First-principles data

metal-insulator-metal stack of monoclinic (010) HfO2 with (001) TiN electrodes and an additional oxygen dose of 3.7 × 10¹⁴ atoms/cm², Ti atom (bonded to 5 N at 2.03 to 2.13 Å and 1 O at 2.14 Å; bonded to the added O; 2.2 Å into the electrode from the electrode's outer plane) at interstitial O (2.3 Å into the electrode from the electrode's outer plane) in a stack | r2SCAN ΔSCF (remark: atoms' shifts narrowly missed their lab check; one small model of the interface; includes a wider rearrangement of the stack; atoms move off their sites) | ΔEB(Ti 2p) relative to the same atom in the defect-free system 0.13 eV